DFT results

* GaBP₂ (P3m1), -1% uniaxial strain along [0001]: revPBE strain-induced change in total energy 1.449 meV per atom, σ (uniaxial, tension positive) -2.766 GPa
* NiO, sheet, +2% biaxial strain in its plane: PET-OMat-S (machine-learned potential) strain-induced change in total energy 13.46 meV per atom, average in-plane stress σ2D (+ tensile, − compressive) 2.728 N/m